Computed values

PbZrO3 (I4/m), on the lattice of PbTiO3 / PBEsol+U / electron effective mass: 0.32 m_e
tetragonal Hf3Nb2O10 (I4/mmm) / DFT (r2SCAN) / formation energy: -3.33 eV/atom
rock-salt BaTe (Fm-3m) / HSE06@PBE / calculated band gap: 2.19 eV
monoclinic ordered TiSSe0.25Te0.75 (Pm), same cell size and shape as Mo4S4SeTe3 / r²SCAN+D3(BJ) / density of states within about 0.4 eV of the Fermi level: 0.468 states/eV per atom
hexagonal NbS2Se2W (P-6m2), +1% isotropic strain within the (0001) plane / GFN1-xTB (tight binding) / volume: 17.6 Å³/atom
hexagonal TaTe2 (P6_3/mmc) / DFT-LDA (remark: without LO-TO splitting) / highest zone-center phonon: 220 cm-1
WMoCSi (P3m1) / DFT (PBEsol) / volume: 12.4 Å³/atom
rhombohedral ordered ScIn0.5Ga0.5O3 (R3), uniaxial strain ∥ [1-100]: +3% / HSE03 / calculated band gap: 4.57 eV
orthorhombic ordered Hf0.75Zr0.25O2 (Pmm2), uniaxial strain ∥ [001]: +0.5% / DFT (PBEsol) / calculated smallest direct gap: 4.466 eV
orthorhombic Hf2N4NbTi (Pmmm) / DFT (PBEsol) / volume: 10.7 Å³/atom
tetragonal Pd2Pt3 (I4/mmm), same cell size and shape as Pd2Ni3 / DFT (PBE) / mean distance to the nearest neighbour: 2.585 Å / mean distance from the Pt site to its 12 nearest neighbours: 2.636 Å
BaSrFeBiO6 (F-43m), at 2 GPa / optB86b-vdW (remark: not the ground state) / magnetic moment: 0.29 μB/atom
hexagonal Lu5Sn3 (P6_3/mcm) / DFT (r2SCAN) / formation energy: -0.76 eV/atom
orthorhombic PbSSnTe (Pmm2), +1.5% isotropic strain within the (001) plane / MACE-MPA-0 (machine-learned potential) / volume: 32.3 Å³/atom
tetragonal AuBr (P4_2/ncm), -1.2% isotropic strain within the (001) plane / PBE+D3(BJ) (remark: doubtful) / hole mass (harmonic mean over directions): 0.706 m_e
Sn2Si3Ge5 (I-4m2) / MACE-MPA-0 (machine-learned potential) / lowest optical phonon at the zone centre (negative if imaginary): 45.26 cm⁻¹